Computed values

Compound & Space group & Case & Method & Remark & Result & measured \\
\hline
tetragonal W$_{2}$AlSi$_{3}$ & P4mm & - & DFT-PBE & - & cell parameter a 3.233 angstrom; lattice parameter c 8.101 angstrom & - \\
FeCoNi6 & P4/mmm & - & DFT-PBEsol & - & cell parameter a 3.476 angstrom; lattice parameter c 6.964 angstrom & - \\
trigonal In$_{4}$PAs$_{2}$Sb & P3m1 & Sn$_\text{P}$, 1 out of 4 & DFT-r2SCAN & - & cell parameter a 4.366 angstrom; lattice parameter c 14.51 angstrom; ⟨d⟩ from the doped site to its 4 NNs 2.746 angstrom; volumetric strain based on volume per atom 1.725 % & - \\
tetragonal WO$_{3}$ & P$\bar{4}$2$_{1}$m & Ta$_\text{W}$, doped with 12.5% tantalum & DFT-r2SCAN & doubtful: the cells may differ in a second way, such as a distortion that only some of them made, so their differences needn't come from the stated change & cell parameter a 7.657 angstrom; lattice parameter c 3.856 angstrom; ⟨d⟩ from the doped site to its 6 NNs 1.973 angstrom; volumetric strain based on volume per atom 0.758 % & - \\
In3AlS6 & R3 & Hg substituting for In (site 1 of 3), 1 in 9 & DFT-r2SCAN & - & cell parameter a 6.449 angstrom; lattice parameter c 17.51 angstrom; volumetric strain based on volume per atom 0.487 % & - \\
monoclinic TaNbP$_{2}$ & Cm & W$_\text{Nb}$ (site 1 of 3), 1 out of 9 & DFT-r2SCAN & - & cell parameter a 15.14 angstrom; cell parameter along the b axis 3.326 angstrom; lattice parameter c 9.978 angstrom; ⟨d⟩ from the doped site to its 6 NNs 2.506 angstrom; volumetric strain based on volume per atom -0.643 % & - \\
orthorhombic Li$_{3}$Ag$_{3}$Sn$_{2}$ & Pmm2 & Bi$_\text{Sn}$ (site 1 of 2), 1 out of 8 & DFT-PBE & - & cell parameter a 4.799 angstrom; cell parameter along the b axis 6.160 angstrom; lattice parameter c 5.037 angstrom; ⟨d⟩ from the doped site to its 12 NNs 3.029 angstrom; volumetric strain based on volume per atom 1.231 % & - \\
tetragonal V$_{2}$MnFe & P4/mmm & - & DFT-PBE & - & cell parameter a 2.879 angstrom; lattice parameter c 5.718 angstrom & - \\
6R-TaSe$_{2}$ & - & - & PBE+D3(BJ) & - & cell parameter a 3.433 angstrom; lattice parameter c 36.92 angstrom; density 8.957 g/cm3; mean distance to the closest neighbouring atom 2.593 angstrom; average spacing between neighboring layers 6.154 angstrom & a = 3.455 Å (6R); TaSe2 (2H, P63/mmc): density = 8.66 g/cm³ \\
PbSi5C6 & P3m1 & Sb substituting for Si (site 3 of 5), 1 in 15 & DFT-PBE & - & cell parameter a 3.222 angstrom; lattice parameter c 15.99 angstrom; ⟨d⟩ from the doped site to its 4 NNs 2.137 angstrom; volumetric strain based on volume per atom 2.472 % & - \\
tetragonal Hf$_{2}$TiN$_{3}$ & I4/mmm & - & DFT-PBE & - & cell parameter a 3.153 angstrom; lattice parameter c 13.42 angstrom & - \\
Zn8S5Se3 & P3m1 & P substituting for S (site 1 of 5), 20% P & DFT-PBEsol & - & cell parameter a 3.839 angstrom; lattice parameter c 25.53 angstrom; ⟨d⟩ from the doped site to its 4 NNs 2.355 angstrom; volumetric strain based on volume per atom 0.145 % & - \\
CsLiCrO4 & F-43m & - & DFT-PBE & - & cell parameter a 8.228 angstrom; density 3.051 g/cm3; mean distance to the closest neighbouring atom 1.944 angstrom; smallest interatomic separation 1.652 angstrom & - \\
Bi2GaAlO6 & R3 & Mg substituting for Bi (site 1 of 2), 1 in 8 & DFT (LDA) & - & cell parameter a 5.351 angstrom; lattice parameter c 13.21 angstrom; ⟨d⟩ from the doped site to its 6 NNs 2.196 angstrom; volumetric strain based on volume per atom -1.974 % & - \\
InSbSTe2 & R3 & - & r²SCAN+D3(BJ) & - & cell parameter a 10.94 angstrom; lattice parameter c 29.24 angstrom & - \\
trigonal GaAlBAs$_{3}$ & P3m1 & Zn$_\text{Ga}$, 1 out of 9 & DFT-r2SCAN & - & cell parameter a 3.794 angstrom; lattice parameter c 9.500 angstrom; ⟨d⟩ from the doped site to its 4 NNs 2.384 angstrom; volumetric strain based on volume per atom -0.326 % & - \\